Calculated properties

[r2SCAN meta-GGA] orthorhombic Ta3V3Sb2 (#25): calculated band gap = 0.00 eV
[r2SCAN meta-GGA] orthorhombic CsNS (#38) (remark: without LO-TO splitting): top optical phonon = 1073 cm-1
[r2SCAN meta-GGA] tetragonal Zr3HfO8 (#123): hole mass (harmonic mean over directions) = 0.718 m_e
[SevenNet-0 (machine-learned potential)] rhombohedral Zr3Au4 (#148) (remark: without LO-TO splitting): top optical phonon = 156 cm-1